Calculated properties

Calculations on a surface Ir atom (bonded to 9 Ir, and to O of the adsorbate; 1.2 Å below the adsorbate-free surface's top heavy atom) beside intact adsorbed acetone on Ir(111) with a quarter monolayer of O adsorbed at fcc hollows in a (2×2) pattern (adsorbed at an areal density of 0.98/nm²) with RPBE ΔSCF on r²SCAN+rVV10 geometries yield an EB(Ir 4f7/2) (EF = 0, calibrated to one experimental line) of 60.52 eV and a XPS chemical shift of Ir 4f7/2 from the substrate component of -0.29 eV.